Computed values

[r2SCAN meta-GGA] orthorhombic CoRhGe2 (Pmn21): largest local moment = 0.93 μ_B, magnetic polarization J = 0.00 T, Fermi-level spin polarization magnitude = 0.0 %, ferromagnetic stabilization energy relative to the lowest competing magnetic order = -19.7 meV per magnetic atom
[r2SCAN meta-GGA] TiFe (P4mm) (remark: the magnetic order is undecided): largest local moment = 2.51 μ_B, magnetic polarization J = 0.36 T, Fermi-level spin polarization magnitude = 25 %, ferromagnetic stabilization energy relative to the lowest competing magnetic order = 0.0 meV per magnetic atom
[DFT (PBE)] Tl2AgCrF6 (Fm-3m): largest local moment = 2.39 μ_B, magnetic polarization J = 0.00 T, ferromagnetic stabilization energy relative to the lowest competing magnetic order = 0.0 meV per magnetic atom
[r²SCAN+U] monoclinic RbFeTi3O8 (Cm): largest local moment = 3.97 μ_B, magnetic polarization J = 0.00 T, ferromagnetic stabilization energy relative to the lowest competing magnetic order = -3 meV per magnetic atom
[r²SCAN+U] rhombohedral Ba2Fe4Cr2O11 (R-3c): largest local moment = 3.68 μ_B, magnetic polarization J = 0.00 T, ferromagnetic stabilization energy relative to the lowest competing magnetic order = -236 meV per magnetic atom
[r²SCAN+U] orthorhombic FeB2O3F2 (Cmc21): largest local moment = 3.44 μ_B, magnetic polarization J = 0.00 T, ferromagnetic stabilization energy relative to the lowest competing magnetic order = -1 meV per magnetic atom
[r²SCAN+U] tetragonal AgWF8 (P4/nmm): largest local moment = 0.35 μ_B, magnetic polarization J = 0.00 T, ferromagnetic stabilization energy relative to the lowest competing magnetic order = -26 meV per magnetic atom
[r2SCAN meta-GGA] tetragonal MnGeN2 (I-42d): largest local moment = 3.80 μ_B, magnetic polarization J = 0.00 T, ferromagnetic stabilization energy relative to the lowest competing magnetic order = -299 meV per magnetic atom; vs experimental value: MnGeN2 (Pna21): ordered moment = 3.5 μB (for Mn, 298 K)